Calculations on monoclinic magnesium cadmium zinc sulfide (MgCd4Zn3S8) (space group Cm, no. 8) with DFT-PBEsol yield a bulk modulus of 65 GPa.

Calculations on a neutral Br vacancy (site 6 of 6) in triclinic cesium silver bromide (CsAg3Br6) (space group P1, no. 1) (30-atom cell) with DFT (LDA) yield a calculated widest gap near the Fermi level of 1.300 eV and a calculated gap between filled and empty levels of 0.000 eV.